1. Sc4ZrAl2 (space group R-3m): DFT (r2SCAN) Néel temperature T<sub>N</sub> 65 K
2. CaCoO(AsO<sub>4</sub>) (space group P2<sub>1</sub>2<sub>1</sub>2<sub>1</sub>): r2SCAN+U bulk modulus B 83 GPa
3. Fe2Pd2Au (space group C2/m), 197Au Mössbauer spectrum: DFT (r2SCAN) quadrupole splitting ΔE<sub>Q</sub> of Au 1.27 mm/s, electric field gradient V<sub>zz</sub> at Au 11.9 ×10²¹ V/m², η<sub>Q</sub>(Au) 0.25
4. MnAu4Zn5 (space group P4/mmm): r2SCAN + SOC orbital contribution to the Mn magnetic moment with spins oriented along the c axis 0.016 μB, orbital contribution to the Mn magnetic moment with spins oriented along the a axis -0.001 μB
5. Be<sub>2</sub>Sn<sub>2</sub>As<sub>3</sub>P (space group C2): DFT (r2SCAN) u<sub>rms</sub>(Be) along a at 298 K 0.094 angstrom, √⟨u_b²⟩ of Be at 298 K 0.096 angstrom, u<sub>rms</sub>,∥c(Be, 298 K) 0.096 angstrom, u<sub>rms</sub>(Sn) along a at 298 K 0.085 angstrom, √⟨u_b²⟩ of Sn at 298 K 0.084 angstrom, u<sub>rms</sub>,∥c(Sn, 298 K) 0.084 angstrom
6. Rb4AgZn3F12 (space group Im-3m): hybrid DFT (HSE06) largest unsigned sphere-projected magnetic moment among silver sites 0.65 μB
7. URuSb2 (space group P4/nmm): DFT (r2SCAN) lowest plasmon excitation energy 15.72 eV
8. Cu<sub>2</sub>GeO<sub>3</sub> (space group Cc), holes: HSE06 + SOC Seebeck coefficient at 600 K and a carrier concentration of 1e+18 cm⁻³ 764 μV K⁻¹, Seebeck coefficient at 600 K and a carrier concentration of 1e+19 cm⁻³ 566 μV K⁻¹, Seebeck coefficient at 600 K and a carrier concentration of 1e+20 cm⁻³ 367 μV K⁻¹, Seebeck coefficient at 600 K and a carrier concentration of 1e+21 cm⁻³ 173 μV K⁻¹
9. Co<sub>3</sub>RuAl<sub>4</sub> (space group P4/mmm): DFT (r2SCAN) lowest plasmon excitation energy 20.78 eV, plasmonic quality factor −ε<sub>1</sub>/ε<sub>2</sub> at 633 nm 0.02
10. BiRuO4 (space group Pc): DFT (r2SCAN) root-mean-square displacement of Bi along one axis at 298 K 0.090 angstrom, root-mean-square displacement of Ru along one axis at 298 K 0.062 angstrom, root-mean-square displacement of O along one axis at 298 K 0.092 angstrom
11. ZrAs<sub>2</sub> (space group Pnma): HSE06 + SOC undoped Seebeck coefficient at 900 K -6 μV K⁻¹
12. CsHgCdF6 (space group C2/m): r2SCAN shifted to the HSE06 gap 589 nm absorption coefficient due to k-conserving transitions 30 per μm
13. MgTiPt<sub>4</sub>Zn<sub>2</sub> (space group P4/mmm): DFT (r2SCAN) electric field gradient V<sub>zz</sub> at Pt -14.5 ×10²¹ V/m², η<sub>Q</sub>(Pt) 0.42
14. FeCl<sub>2</sub>F (space group Pnna): r2SCAN + SOC orbital magnetic moment of iron with spins along the b axis 0.026 μB, orbital magnetic moment of chlorine with spins along the b axis 0.005 μB, orbital contribution to the Fe magnetic moment with spins oriented along the a axis 0.023 μB, orbital contribution to the Cl magnetic moment with spins oriented along the a axis 0.005 μB
15. Ba<sub>2</sub>NH (space group R-3m), La<sub>Ba</sub> defect, at the chemical potential limit most favorable to the defect: r2SCAN with HSE06 band edges (remark: further charges may be stable) defect formation energy at mid-gap -0.49 eV
16. Ca<sub>15</sub>NiIr<sub>4</sub>O<sub>24</sub> (space group C2): r2SCAN+U total spin magnetic moment with spin-orbit coupling 1.51 μB per formula unit